First-principles data

With r²SCAN, we obtain for the La-Ru-Pd compound La4Ru2Pd in Fdd2 an abs(C_Q) for Pd of 104 MHz and a highest-frequency Pd NQR line of 28.8 MHz.
With r2SCAN+rVV10, we obtain for C16H18O2 in Fdd2 an electron DOS mass m_de of 9.0 m_0, a conduction-band effective DOS at 300 K of 6.8e+20 cm⁻³, an energy offset of the second conduction band from the first of 0.00 eV, a m_h* of 8.2 m_0, a valence band DOS mass of 6.2 m_0 and a N_V (300 K) of 3.9e+20 cm⁻³.
With r2SCAN+rVV10, we obtain for K5PdO2I in P4/mmm an electron effective mass of 0.95 m_0.
With r²SCAN, we obtain for Ca2NiRh4Sb3 in P-4m2 a site-resolved magnetic moment (Ni) of 0.77 μB.